Simulation summary

amorphous InGaZnO4 bearing 6.9 OH groups per square nanometer, Ga atom (bonded to 3 Cl, and to O of the surface) of intact adsorbed GaCl3, adsorption density 0.86 nm⁻² / HSE06 ΔSCF on r²SCAN+rVV10 geometries (remark: its lab check passed, but had no case like this; one small patch, and a learned potential made the glass; the surface is metastable, as it has a lower form; its calibration, in a metal, may not carry over; at best metastable, as a reacted form is lower) / gallium 2p3/2 ionisation energy referred to the adsorbate-free surface's vacuum level after calibration against a single measured line: 1123.85 eV